Crystal  Symmetry  Case  Method  DOS within ~0.4 eV of EF [states/eV per atom]
ZrAgAl  P31m  Ag(i)^{0} defect, 27-atom supercell  r²SCAN+SOC  0.536
Si5C  P2/m  B substituting for C, 1 in 4  GFN1-xTB (tight binding)  0.284